Computed values

| formula | space group | system | method | remark | Fermi contact term for ⁶⁹Ga [MHz] | dipolar hyperfine coupling T(⁶⁹Ga) (A∥ = A_iso + 2T) [MHz] |
|---|---|---|---|---|---|---|
| wurtzite GaN | P63mc | Sc on Ga's site next to interstitial N, charge +1, spin 1, about Cs symmetry, nucleus: Ga with 4 N at 1.90 to 1.98 Å, 2.71 Å from the atom with the most spin, mean of 2 alike | r²SCAN on HSE06 geometries | the isotropic part lacks core polarization; in a test radical the isotropic part was over 25% off the all-electron value | 63.5 | 11.6 |